Computed values

ordered Hf₀.₅Zr₀.₅O₂ (Pc, monoclinic), Co_Hf defect, net spin 3 μB at charge -2 and 2 μB at charge -3 by DD-r²SCAN (remark: the host itself traps this carrier about as well) -> transition level above valence band (-2/-3) 6.01 eV, transition level below conduction band (-2/-3) 0.32 eV
monoclinic HfO2 (P21/c), interstitial F next to interstitial H, net spin 1 μB at charge -1 and 0 μB at charge -2, in a metastable form at charge -1 by DFT-HSE06 (remark: one charge is never the lowest (negative U); the pair isn't bound at some charges) -> transition level above valence band (-1/-2) 2.77 eV, transition level below conduction band (-1/-2) 2.95 eV
4H-carborundum, Be_C defect, in its lowest form at each charge by DFT-HSE06 (remark: the same atoms are lower as another defect; not checked against measurements) -> transition level above valence band (-1/-2) 2.30 eV, pressure coefficient of the transition level's height above the valence band (-1/-2) 7 meV/GPa, pressure coefficient of the transition level's depth below the conduction band (-1/-2) -4 meV/GPa; vs experimental value: SiC (6H, P63mc): defect level above the valence band = 600 meV (for Be, 300 to 1000 K, acceptor, second of two levels, Hall data)
zinc-blende Ge₀.₅Si₀.₅, Nᵢ defect by G₀W₀@r²SCAN + r²SCAN relaxation energies (remark: a lower state may be missing; not converged with the cell's size; not checked against measurements) -> transition level above valence band (+1/0) 0.43 eV, transition level above valence band (0/-1) 0.65 eV